DFT results

formula & space group & functional & formation energy [eV per atom] & lab value \\
\hline
cubic Ag₂O & - & DFT (PBEsol) & -0.08 & formation enthalpy -31.1 kJ/mol (298.15 K) \\
AlSc₄YN₆ & C2/m & r2SCAN meta-GGA & -1.94 & - \\